DFT results

S adsorbed on clean RuAl(110), coverage 16.0 nm⁻², 1.00 nm² slab cell | r2SCAN+rVV10 (remark: a rebuilt layer, which a real surface needn't reach; from a provisional projection; r2SCAN+rVV10's magnetism here may be an artefact) | avg. ICOHP (Al–Ru back bonds, intact), before modification, surface Al binding 1 added S -1.80 eV | bond-averaged ICOHP for intact back bonds from surface Al with 1 added S to neighboring Ru, after modification -1.79 eV
Ru(0001) slab, initially bare, with H surface coverage of 4.0 atoms per square nanometre, 0.76 nm² slab cell | r2SCAN+rVV10 (remark: from a provisional projection) | average back-bond ICOHP to Ru before surface modification (bonds that stay intact, surface Ru that receives 1 added H) -1.57 eV | average back-bond ICOHP to Ru after surface modification (unbroken bonds, surface Ru with 1 added H) -1.51 eV